Calculated properties

DFT-r2SCAN gives VCuO3 (C2/m) a volumetric mass density of 4.86 g/cm3 and a cohesive energy per atom of 5.27 eV atom⁻¹.

r²SCAN+U gives BeFe2(TeO3)4 (Cc) a volume per atom of 15 Å³ per atom.

DFT-r2SCAN gives Pt5BaGe3 (Cmcm) a volume per atom of 19 Å³ per atom.

DFT-r2SCAN gives CrFe2MgO6 (Ima2) a formation energy per atom of -2.0 eV atom⁻¹.